Relaxed structures from a DFT study of Ge in place of Ga at the 180° domain wall on (21-30) in wurtzite GaN

They can include metastable forms and reference structures, such as a clean host or a free molecule. Learned potentials proposed many of the starting structures, and made any amorphous part.

The defect with the wall at one place (Ga107GeN108, charge +1), relaxed in r2SCAN+rVV10:
216
Lattice="10.3488 0 0 0 8.4054 0 -0.0001 2.9988 28.1843" pbc="T T T"
N 2.783 0.242 0.392
N 7.958 0.242 0.393
Ga 4.758 0.259 0.399
Ga 9.933 0.259 0.399
N 0.195 2.03 0.745
Ga 2.171 2.012 0.745
N 5.37 2.03 0.744
Ga 7.346 2.012 0.745
N 2.778 5.655 1.444
N 7.953 5.655 1.444
Ga 4.758 5.66 1.452
Ga 9.933 5.66 1.453
Ga 2.15 7.441 1.748
Ga 7.324 7.441 1.748
N 0.211 7.451 1.763
N 5.385 7.451 1.763
Ga 4.736 2.648 2.449
Ga 9.91 2.648 2.449
N 2.794 2.649 2.458
N 7.969 2.65 2.459
N 0.208 4.441 2.809
Ga 2.151 4.446 2.794
N 5.382 4.441 2.807
Ga 7.326 4.446 2.794
N 2.79 8.05 3.493
Ga 4.737 8.054 3.494
N 7.964 8.051 3.493
Ga 9.911 8.054 3.495
N 0.203 1.448 3.845
Ga 2.151 1.443 3.838
N 5.377 1.447 3.843
Ga 7.326 1.443 3.838
N 2.79 5.045 4.537
Ga 4.737 5.047 4.534
N 7.965 5.046 4.538
Ga 9.912 5.047 4.537
N 0.203 6.848 4.882
Ga 2.154 6.848 4.871
N 5.378 6.848 4.88
Ga 7.328 6.848 4.871
N 2.79 2.046 5.577
Ga 4.739 2.046 5.569
N 7.965 2.046 5.577
Ga 9.913 2.046 5.571
N 0.203 3.846 5.931
Ga 2.153 3.846 5.915
N 5.378 3.846 5.925
Ga 7.327 3.847 5.915
N 2.79 7.448 6.615
Ga 4.739 7.449 6.606
N 7.965 7.448 6.616
Ga 9.913 7.449 6.607
N 0.203 0.844 6.968
Ga 2.152 0.843 6.953
N 5.377 0.844 6.963
Ga 7.325 0.843 6.952
Ga 4.738 4.447 7.648
N 2.788 4.447 7.66
N 7.965 4.447 7.66
Ga 9.913 4.448 7.652
Ga 2.152 6.249 7.992
N 5.376 6.248 8.003
Ga 7.325 6.248 7.991
N 0.202 6.25 8.007
N 2.789 1.444 8.697
Ga 4.738 1.444 8.686
N 7.962 1.444 8.698
Ga 9.91 1.444 8.687
Ga 2.154 3.243 9.031
N 5.374 3.245 9.044
Ga 7.321 3.245 9.028
N 0.202 3.242 9.058
N 2.787 6.849 9.738
Ga 4.737 6.849 9.725
N 7.963 6.849 9.738
Ga 9.911 6.854 9.725
Ga 2.154 8.65 10.072
N 5.373 8.65 10.086
Ga 7.321 8.648 10.07
N 0.202 8.66 10.095
N 2.783 3.842 10.78
Ga 4.738 3.845 10.767
N 7.963 3.847 10.777
Ga 9.902 3.861 10.759
N 0.202 5.647 11.122
Ga 2.154 5.648 11.112
N 5.37 5.645 11.121
Ga 7.316 5.65 11.11
Ga 4.739 9.247 11.812
N 7.963 9.248 11.82
Ga 9.904 9.227 11.817
N 2.782 9.252 11.82
Ga 7.322 2.639 12.133
Ga 2.168 2.646 12.158
N 5.385 2.647 12.165
N 0.18 2.664 12.221
Ga 4.738 6.245 12.848
Ga 9.902 6.249 12.831
N 2.782 6.24 12.857
N 7.962 6.243 12.852
N 0.203 8.034 13.207
Ga 2.155 8.042 13.196
N 5.37 8.044 13.203
Ga 7.313 8.043 13.194
N 2.8 3.25 13.889
Ga 4.746 3.244 13.896
Ge 9.913 3.242 13.897
N 8.032 3.251 13.89
N 0.187 4.981 14.226
Ga 2.169 5.039 14.242
N 5.39 5.036 14.236
Ga 7.323 5.064 14.247
N 7.973 8.647 14.928
Ga 9.903 8.643 14.934
N 2.796 8.652 14.931
Ga 4.741 8.654 14.944
Ga 2.2 2.036 15.246
N 5.379 2.038 15.245
N 0.175 2.074 15.204
Ga 7.347 2.022 15.258
N 2.775 5.658 15.944
N 7.963 5.664 15.947
Ga 4.761 5.676 15.953
Ga 9.929 5.686 15.965
Ga 2.184 7.434 16.3
N 5.369 7.447 16.298
Ga 7.342 7.435 16.302
N 0.205 7.455 16.282
N 2.225 2.638 17.073
N 7.417 2.647 17.081
Ga 0.264 2.674 17.107
Ga 5.439 2.661 17.099
Ga 2.848 4.411 17.444
N 4.821 4.429 17.432
Ga 8.019 4.416 17.449
N 10 4.438 17.431
N 2.242 8.053 18.13
N 7.415 8.057 18.131
Ga 0.266 8.059 18.15
Ga 5.434 8.06 18.153
Ga 2.869 9.838 18.449
Ga 8.042 9.841 18.45
N 4.807 9.852 18.447
N 9.984 9.851 18.434
N 2.224 5.048 19.143
N 7.397 5.052 19.145
Ga 5.455 5.049 19.15
Ga 0.284 5.052 19.155
Ga 2.869 6.845 19.496
N 4.811 6.841 19.494
Ga 8.04 6.849 19.496
N 9.984 6.844 19.49
N 2.228 10.449 20.175
Ga 0.282 10.454 20.194
Ga 5.456 10.454 20.196
N 7.404 10.45 20.178
Ga 2.868 3.842 20.539
N 4.815 3.847 20.529
Ga 8.04 3.843 20.54
N 9.989 3.846 20.525
Ga 0.281 7.447 21.236
N 2.228 7.445 21.222
Ga 5.455 7.447 21.238
N 7.402 7.446 21.223
Ga 2.864 9.247 21.573
N 4.814 9.248 21.567
Ga 8.038 9.248 21.575
N 9.989 9.249 21.563
Ga 0.278 4.444 22.27
N 2.227 4.445 22.261
Ga 5.452 4.445 22.271
N 7.401 4.446 22.262
Ga 2.865 6.245 22.616
N 4.814 6.245 22.611
Ga 8.039 6.246 22.617
N 9.988 6.245 22.609
Ga 0.277 9.848 23.311
N 2.227 9.847 23.302
Ga 5.451 9.848 23.313
N 7.401 9.848 23.303
N 4.814 3.245 23.649
N 9.989 3.245 23.648
Ga 2.867 3.243 23.65
Ga 8.041 3.244 23.651
Ga 0.279 6.847 24.348
N 2.227 6.843 24.343
Ga 5.453 6.847 24.349
N 7.402 6.843 24.344
Ga 2.868 8.642 24.689
N 4.815 8.645 24.692
Ga 8.042 8.642 24.69
N 9.989 8.646 24.691
Ga 0.279 3.844 25.391
N 2.223 3.849 25.378
Ga 5.454 3.844 25.392
N 7.397 3.849 25.379
Ga 2.869 5.641 25.737
N 4.811 5.64 25.728
Ga 8.043 5.642 25.737
N 9.985 5.64 25.728
N 2.219 9.245 26.422
N 7.394 9.245 26.422
Ga 0.28 9.254 26.436
Ga 5.455 9.254 26.436
Ga 2.846 11.035 26.733
N 4.826 11.04 26.742
Ga 8.021 11.035 26.733
N 10.001 11.04 26.742
Ga 0.259 6.278 27.441
N 2.235 6.26 27.442
Ga 5.434 6.278 27.441
N 7.41 6.26 27.442
Ga 2.846 8.031 27.786
N 4.822 8.048 27.793
Ga 8.021 8.031 27.786
N 9.996 8.048 27.793

The defect with the wall at one place (Ga107GeN108, charge +1), relaxed in r2SCAN+rVV10:
216
Lattice="10.3488 0 0 0 8.4054 0 -0.0001 2.9988 28.1843" pbc="T T T"
N 2.784 0.242 0.393
N 7.959 0.242 0.393
Ga 4.759 0.259 0.399
Ga 9.934 0.259 0.399
N 0.196 2.03 0.744
Ga 2.172 2.012 0.744
N 5.371 2.03 0.744
Ga 7.347 2.012 0.744
N 2.779 5.655 1.444
N 7.954 5.655 1.444
Ga 4.759 5.66 1.452
Ga 9.934 5.66 1.453
Ga 2.151 7.441 1.748
Ga 7.325 7.441 1.748
N 0.211 7.45 1.764
N 5.386 7.451 1.763
Ga 4.736 2.649 2.448
Ga 9.911 2.648 2.449
N 2.794 2.65 2.458
N 7.969 2.65 2.458
N 0.208 4.441 2.809
Ga 2.151 4.446 2.794
N 5.383 4.441 2.807
Ga 7.326 4.446 2.794
N 2.789 8.05 3.493
Ga 4.737 8.054 3.494
N 7.964 8.05 3.493
Ga 9.911 8.054 3.495
N 0.203 1.448 3.844
Ga 2.151 1.443 3.837
N 5.377 1.447 3.843
Ga 7.326 1.443 3.837
N 2.789 5.045 4.538
Ga 4.737 5.047 4.534
N 7.964 5.045 4.538
Ga 9.911 5.046 4.536
N 0.203 6.848 4.882
Ga 2.153 6.848 4.871
N 5.377 6.848 4.88
Ga 7.327 6.848 4.871
N 2.789 2.046 5.576
Ga 4.738 2.046 5.568
N 7.964 2.046 5.577
Ga 9.912 2.046 5.57
N 0.202 3.846 5.93
Ga 2.152 3.846 5.915
N 5.377 3.846 5.926
Ga 7.325 3.847 5.915
N 2.788 7.448 6.615
Ga 4.738 7.449 6.606
N 7.963 7.448 6.616
Ga 9.912 7.449 6.607
N 0.201 0.845 6.966
Ga 2.151 0.843 6.952
N 5.376 0.844 6.963
Ga 7.324 0.844 6.951
Ga 4.736 4.447 7.648
N 2.787 4.447 7.66
N 7.963 4.447 7.66
Ga 9.911 4.448 7.652
N 0.201 6.25 8.007
Ga 2.15 6.248 7.992
N 5.375 6.248 8.003
Ga 7.323 6.248 7.991
N 2.787 1.444 8.695
Ga 4.736 1.444 8.684
N 7.96 1.445 8.697
Ga 9.907 1.445 8.685
Ga 2.152 3.244 9.032
N 5.372 3.245 9.046
Ga 7.319 3.245 9.029
N 0.201 3.243 9.058
N 2.784 6.848 9.738
Ga 4.734 6.849 9.725
N 7.961 6.848 9.738
Ga 9.909 6.854 9.725
Ga 7.318 8.648 10.068
N 0.199 8.66 10.092
Ga 2.151 8.65 10.07
N 5.371 8.65 10.083
N 2.78 3.842 10.781
Ga 4.736 3.846 10.768
N 7.96 3.848 10.777
Ga 9.899 3.862 10.758
N 0.2 5.647 11.123
Ga 2.151 5.648 11.113
N 5.368 5.647 11.123
Ga 7.313 5.65 11.11
Ga 4.735 9.247 11.808
N 7.96 9.248 11.816
Ga 9.9 9.227 11.812
N 2.779 9.253 11.815
Ga 7.321 2.638 12.136
Ga 2.167 2.646 12.16
N 5.382 2.645 12.167
N 0.177 2.661 12.22
Ga 9.9 6.248 12.835
N 2.779 6.243 12.859
Ga 4.736 6.244 12.853
N 7.959 6.247 12.854
N 0.2 8.037 13.203
Ga 2.152 8.047 13.194
N 5.366 8.048 13.199
Ga 7.309 8.049 13.192
N 2.79 3.242 13.892
Ga 4.741 3.245 13.892
N 8.024 3.243 13.892
Ge 9.908 3.247 13.89
N 0.178 4.985 14.229
Ga 2.167 5.037 14.236
N 5.382 5.039 14.241
Ga 7.32 5.061 14.24
Ga 4.737 8.649 14.938
Ga 9.898 8.635 14.928
N 2.787 8.66 14.926
N 7.964 8.654 14.924
N 0.182 2.08 15.226
Ga 2.165 2.046 15.282
N 5.388 2.044 15.273
Ga 7.321 2.03 15.302
N 2.792 5.643 15.963
N 7.971 5.645 15.969
Ga 4.738 5.653 15.987
Ga 9.902 5.66 16.006
N 0.197 7.444 16.273
Ga 2.182 7.437 16.285
N 5.361 7.44 16.288
Ga 7.338 7.437 16.287
N 2.773 2.656 16.985
Ga 4.758 2.677 16.995
N 7.961 2.665 16.986
Ga 9.927 2.694 17.005
Ga 2.18 4.433 17.343
N 5.365 4.448 17.34
Ga 7.338 4.433 17.343
N 0.203 4.454 17.334
N 2.239 8.042 18.119
N 7.412 8.047 18.119
Ga 0.267 8.059 18.137
Ga 5.435 8.063 18.14
Ga 2.85 9.812 18.486
N 4.825 9.835 18.471
Ga 8.025 9.813 18.485
N 10.007 9.835 18.457
Ga 0.268 5.061 19.197
N 2.245 5.053 19.171
Ga 5.436 5.06 19.196
N 7.416 5.054 19.171
Ga 2.873 6.84 19.491
N 4.81 6.85 19.492
Ga 8.044 6.84 19.489
N 9.984 6.85 19.486
Ga 0.287 10.452 20.186
N 2.227 10.451 20.184
Ga 5.46 10.452 20.19
N 7.403 10.453 20.183
Ga 2.872 3.842 20.535
N 4.814 3.838 20.535
Ga 8.044 3.845 20.533
N 9.988 3.838 20.53
N 2.231 7.448 21.219
N 7.406 7.449 21.219
Ga 0.285 7.453 21.236
Ga 5.459 7.453 21.238
Ga 2.87 9.246 21.581
Ga 8.043 9.246 21.58
N 4.818 9.251 21.571
N 9.992 9.252 21.566
Ga 0.283 4.443 22.275
N 2.23 4.443 22.262
Ga 5.458 4.444 22.277
N 7.405 4.443 22.261
Ga 2.867 6.245 22.613
N 4.817 6.245 22.608
Ga 8.041 6.245 22.613
N 9.992 6.245 22.605
Ga 0.28 9.848 23.312
N 2.23 9.848 23.305
Ga 5.454 9.848 23.314
N 7.404 9.848 23.305
N 9.991 3.245 23.649
Ga 2.87 3.244 23.652
N 4.817 3.245 23.651
Ga 8.044 3.244 23.651
Ga 0.281 6.847 24.346
N 2.23 6.843 24.341
Ga 5.456 6.847 24.347
N 7.404 6.843 24.341
Ga 2.87 8.641 24.691
N 4.817 8.645 24.693
Ga 8.045 8.641 24.691
N 9.992 8.645 24.691
Ga 0.282 3.844 25.393
N 2.225 3.849 25.38
Ga 5.456 3.844 25.394
N 7.399 3.849 25.38
Ga 2.871 5.642 25.736
N 4.813 5.641 25.727
Ga 8.045 5.642 25.736
N 9.987 5.641 25.727
N 2.221 9.245 26.423
N 7.396 9.245 26.423
Ga 0.282 9.254 26.436
Ga 5.457 9.254 26.437
Ga 2.848 11.035 26.733
N 4.828 11.04 26.743
Ga 8.023 11.035 26.733
N 10.002 11.04 26.742
Ga 0.261 6.278 27.44
N 2.237 6.26 27.441
Ga 5.435 6.278 27.441
N 7.411 6.26 27.441
Ga 2.848 8.031 27.786
N 4.823 8.048 27.794
Ga 8.022 8.031 27.786
N 9.998 8.048 27.794
